DFT results

DFT-HSE06 gives Na at the Hf position (NaHf) in baddeleyite-type hafnia (μ_tot(q = -1) = 0 μB, μ_tot(q = -2) = 1 μB) (remark: one charge is never the lowest (negative U); the carrier changes its orbital on the way; one vibration describes it poorly; the host also self-traps holes; from an extrapolated curve; such barriers missed their lab check, and real ones can be far lower) a classical capture barrier from the configuration-coordinate curves (hole capture at charge -2) of 0.87 eV and a Marcus capture barrier (hole capture at charge -2) of 0.29 eV.
DFT-HSE06 predicts that Zn on Ga's site in InGaZnO4 in P2/m (with its cations ordered, net spin 1 μB at charge 0 and 0 μB at charge -1) (remark: such barriers missed their lab check, and real ones can be far lower) has a classical capture barrier from the configuration-coordinate curves (electron capture at charge 0) of 0.33 eV, a Marcus capture barrier (electron capture at charge 0) of 0.70 eV, a classical capture barrier from the configuration-coordinate curves (hole capture at charge -1) of 0.00 eV and a Marcus capture barrier (hole capture at charge -1) of 0.01 eV.